Calculated properties

* HgMgLi₂F₆ [#146], uniaxial [0001] strain of +2%: PBEsol static k value 9.7
* AuLaOS [#67]: PBEsol (remark: doubtful) static k value 20.8